compound & space group & method & remark & result \\
\hline
orthorhombic scandium(III) selenide (001)/tetragonal bismuth oxyfluoride (001) interface & - & r2SCAN+rVV10 with HSE06 band edges & - & valence band offset (Sc2Se3 relative to BiOF) 3.46 eV; conduction band offset (Sc2Se3 relative to BiOF) 0.504 eV \\
Al9Pd4O16 & #164 & r2SCAN & - & cell volume per atom 10 A^3/atom \\
BaHf0.25Ti0.75O3/SrHfO3 on SrHfO3(001) & - & a dielectric-dependent hybrid + SOC & this method failed a lab check: barrier for electrons & conduction band offset (SrHfO3 relative to BaHf0.25Ti0.75O3) 2.38 eV \\
SrSn0.5Ti0.5O3/SrSnO3 on Ba0.5Pb0.5TiO3(001) & - & a dielectric-dependent hybrid + SOC & - & valence band offset (SrSn0.5Ti0.5O3 relative to SrSnO3) 0.432 eV; calculated bandgap of SrSn0.5Ti0.5O3 5.22 eV; calculated bandgap of SrSnO3 4.49 eV \\
Fm-3m NaCl(100) on Pnma GeSe(100) & - & r2SCAN+rVV10 & - & W_sep 0.246 J/m²; minimum interfacial distance 3.44 Å; potential step due to the interface dipole -0.0492 eV \\
HfPa2SiN2 & #59 & r2SCAN & - & enthalpy of formation -1.4 eV per atom \\
hexagonal zinc (0001)/monoclinic molybdenum dioxide (010) interface & - & r2SCAN+rVV10 & - & W_sep 0.765 J/m²; minimum interfacial distance 1.86 Å; contact potential V_c -1.75 eV \\
Ta3Re3Co2B & P-62m & r2SCAN & - & misfit strain for the best symmetry-preserving match to ZnO(0001) 4.5 %; smallest commensurate supercell area on ZnO(0001) with strain ≤ 2% 118 Å²; epitaxial strain on ZnO(0001) (best simple symmetry-preserving lattice match) 4.5 %; ε_misfit on ZnO(0001) (best simple lattice match) 4.5 % \\
orthorhombic dicobalt silicide (101)/antifluorite potassium telluride (110) interface, lattice match 2 & - & r2SCAN+rVV10 & this method failed a lab check: work of separation & W_sep 1.09 J/m² \\
HfTa5Ni6Al6 & Cm & r2SCAN & - & shear elastic modulus 122 GPa; tensile modulus 303 GPa \\
Ta-terminated tantalum nitride (0001) (tungsten carbide structure) covered by chromium (110) & - & r2SCAN+rVV10 & - & W_sep 5.14 J/m²; work of adhesion (capped at twice the metal surface energy) 5.14 J/m²; Young contact angle θ_Y 50.3 degrees; interlayer distance at the interface 2.41 Å \\
cubic rubidium calcium fluoride (110)/orthorhombic lanthanum yttrium oxide (001) interface & - & r2SCAN+rVV10 with HSE06 band edges & - & valence band offset (RbCaF3 relative to LaYO3) -3.42 eV; conduction band offset (RbCaF3 relative to LaYO3) -1.05 eV \\
SnTiBa2O6 & #38 & r2SCAN & - & shear elastic modulus 91 GPa; tensile modulus 224 GPa \\
orthorhombic FeAl3Si2 (001)/orthorhombic strontium stannate (010) interface & - & r2SCAN+rVV10 & this method failed a lab check: work of separation & W_sep 3.25 J/m² \\
I4/mmm HfH2(112) on F-43m ZnS(110), fit 2 & - & r2SCAN+rVV10 & - & minimum interfacial distance 2.28 Å; potential step due to the interface dipole -1.44 eV \\
titanium (0001) contact to MoSSe monolayer (S side down) & - & r2SCAN+rVV10 & the sheet didn't stay whole & work of separation without relaxation 2.92 J/m²; equilibrium interlayer distance d_eq 1.87 Å; contact work function 4.66 eV; vacuum level shift on adding the 2D layer -0.384 eV \\
P-3m1 La2O3(01-11) on P63/mmc MoSe2(0001), fit 2 & - & r2SCAN+rVV10 with HSE06 band edges & - & valence band offset (La2O3 relative to MoSe2) -1.07 eV; conduction band offset (La2O3 relative to MoSe2) 2.80 eV \\
cubic silicon (110)/rhombohedral KPrO2 (10-14) interface & - & r2SCAN+rVV10 & - & W_sep 0.955 J/m²; minimum interfacial distance 1.62 Å; potential step due to the interface dipole 2.31 eV \\
Hf3P (101) surface & #82 & r2SCAN & - & specific surface energy 2.1 J/m² \\
I-42d CdSiAs2(110) on P21/c Ca3WO6(010) & - & r2SCAN+rVV10 & - & W_sep 1.27 J/m²; minimum interfacial distance 1.67 Å; potential step due to the interface dipole 1.17 eV \\
tetragonal zirconium trialuminide (001)/cubic barium stannate (100) interface & - & r2SCAN+rVV10 & - & minimum interfacial distance 1.92 Å; potential step due to the interface dipole 1.28 eV \\
cubic cadmium fluoride (110)/orthorhombic calcium orthostannate (101) interface, lattice match 2 & - & r2SCAN+rVV10 & - & W_sep 1.47 J/m²; minimum interfacial distance 2.17 Å; potential step due to the interface dipole 0.139 eV \\
tetragonal lead titanate (100)/tetragonal barium titanate (100) interface & - & r2SCAN+rVV10 with HSE06 band edges & - & valence band offset (PbTiO3 relative to BaTiO3) 0.867 eV; conduction band offset (PbTiO3 relative to BaTiO3) 0.440 eV \\
rhombohedral titanium(III) oxide (0001)/orthorhombic yttrium orthoaluminate (110) interface & - & r2SCAN+rVV10 & this method failed a lab check: work of separation & W_sep 2.00 J/m² \\
Be3Pt in contact with amorphous zirconia & - & r2SCAN with HSE06 band edges & a learned potential made the glass; doubtful & barrier height Φ_Bp 4.10 eV \\
fcc gold (111)/rhombohedral iridium trifluoride (0001) interface & - & r2SCAN+rVV10 & - & minimum interfacial distance 2.55 Å \\
monoclinic yttrium oxyorthogermanate (20-1)/rhombohedral Y6WO12 (10-11) interface & - & r2SCAN+rVV10 with HSE06 band edges & - & valence band offset (Y2GeO5 relative to Y6WO12) -0.280 eV; conduction band offset (Y2GeO5 relative to Y6WO12) 1.16 eV \\
graphite contact to platinum disulfide monolayer & - & r2SCAN+rVV10 with HSE06 band edges & this method failed a lab check: a barrier's change between two contacts, against spectra & barrier height Φ_Bn 0.456 eV; barrier height Φ_Bp 2.19 eV \\
β-K2SO4 (010)/rhombohedral germanium telluride (11-20) interface & - & r2SCAN+rVV10 with HSE06 band edges & - & valence band offset (K2SO4 relative to GeTe) -4.07 eV; conduction band offset (K2SO4 relative to GeTe) 2.81 eV \\
tetragonal ditantalum silicide (101)/cubic calcium oxide (100) interface & - & r2SCAN+rVV10 & - & minimum interfacial distance 2.10 Å; potential step due to the interface dipole 2.85 eV \\
AlSrGeN3 & #4 & r2SCAN & - & cell volume per atom 13 A^3/atom \\
cubic zinc sulfide (110)/monoclinic aluminum niobate (110) interface & - & r2SCAN+rVV10 with HSE06 band edges & - & valence band offset (ZnS relative to AlNbO4) 2.63 eV; conduction band offset (ZnS relative to AlNbO4) 0.921 eV \\